Calculated properties

Within HSE03, Rb3AuO2 in R-3c is found to have a calculated band gap of 2.99 eV.